PBEsol run on In2GaSb3 (No. 6), Te on the Sb site (site 2 of 6), 1 out of 12 (remark: doubtful) finished: substitution energy = -0.11 eV
PET-OMat-S (machine-learned potential) run on Ge3Si (R3m), Al substituting for Si, 1 in 7 finished: substitution energy = 0.13 eV